| Formula | Case | Theory | Remark | Si 2p core-level shift with respect to the mean binding energy in the a-Si$_3$N$_4$ interior [eV] |
|---|---|---|---|---|
| SiO2 on Si3N4 (model 2) | Si atom (bonded to 4 O at 1.60 to 1.64 Å; 5.1 Å into the amorphous SiO2 from the interface) in a stack | HSE06 ΔSCF | atoms' shifts narrowly missed their lab check; one small model of the interface; the frozen core made Si's shifts 12% too large in test molecules; includes this model's interface dipole | 1.72 |